{"formula": "cubic Ba₂GaTaO₆", "sg": "Fm-3m, No. 225", "xc": "mBJ", "calculated E_g (direct) [eV]": 5.070}
{"formula": "orthorhombic Ti₆Nb₂VZn₃", "sg": "Cmmm, No. 65", "case": "+1.2% equibiaxial strain in (001)", "xc": "DFT (r2SCAN)", "remark": "without LO-TO splitting", "highest optical phonon frequency at Γ [1/cm]": 255}